We ran r2SCAN+rVV10 on Cmce LaOS(201) on Fm-3m RbI(110) and found that its work of separation is 0.45 J/m², its shortest distance across is 2.66 Å and its interface dipole is 0.17 eV. We ran DFT (r2SCAN) on Pt2Si/GaN(0001) and found that its interface energy is 1.04 J/m². We ran r2SCAN+rVV10 on Fm-3m ScAs(100) on I4/mmm Ba3In2O6(001) and found that its shortest distance across is 2.00 Å and its interface dipole is 1.49 eV. When Nb3Rh/β-Ga2O3(001) is calculated with DFT (r2SCAN), the interface energy is -0.35 J/m². We ran r2SCAN+rVV10 with HSE06 band edges on I-43d Th3Sb4(110)/F-43m CuBr(110) and found that its valence offset (film less substrate) is 0.55 eV and its conduction offset (film less substrate) is -1.50 eV. When the junction between ZnSe and ZnSe0.8125Te0.1875, coherently strained to (001)-oriented ZnSe is calculated with HSE06 + SOC, the electron barrier from the first layer into the second is 0.070 eV, the hole barrier from the first layer into the second is -0.388 eV, the calculated first layer's gap is 2.323 eV and the calculated second layer's gap is 2.005 eV. When Sb2Te2Se/ZrNBr bilayer is calculated with r2SCAN+rVV10, the binding energy is 13.50 meV/Å², the spacing is 3.658 Å and the interface dipole is 0.03 eV. When Pm-3m PbTiO3(110)/Pnnm FeSe2(101) is calculated with r2SCAN+rVV10, the work of separation is 0.92 J/m², the shortest distance across is 1.88 Å and the interface dipole is -0.51 eV. We ran r2SCAN+rVV10 on P63/mmc Nb4AlC3(0001)/Cmce BaSiN2(010) (remark: this method failed a lab check: work of separation) and found that its work of separation is 0.65 J/m². When Fm-3m Pd(111)/R-3c Al2O3(0001) is calculated with r2SCAN+rVV10, the shortest distance across is 2.47 Å and the interface dipole is 0.64 eV. When I-42m Cu2CdSnTe4(001)/P21/c As2Se3(010) is calculated with r2SCAN+rVV10 with HSE06 band edges, the valence offset (film less substrate) is 1.09 eV and the conduction offset (film less substrate) is -0.37 eV. We ran hybrid DFT (HSE06) on F-43m GaP(110) on F-43m GaAs(110) (remark: this method missed its lab check) and found that its conduction offset (film less substrate) is 0.29 eV. We ran r2SCAN+rVV10 on Fm-3m ZrN(100) on Imm2 SrSi6N8(100) (remark: this method failed a lab check: work of separation) and found that its work of separation is 2.49 J/m². We ran DFT (r2SCAN) on crystalline Zn3Ru on amorphous HfSiO4 with 4.5 O/nm² between them (remark: a learned potential made the glass; this method failed its lab check) and found that its effective work function is 5.154 eV. We ran DFT (r2SCAN) on the a-HfO2/Tc3Mn interface (remark: a learned potential made the glass) and found that its work function of the parted electrode is 4.269 eV and its unrelaxed work of separation is 2.668 J/m². When Fm-3m NbN(100)/P-1 In4Sn3O12(01-1) is calculated with r2SCAN+rVV10, the shortest distance across is 1.94 Å and the interface dipole is -1.90 eV.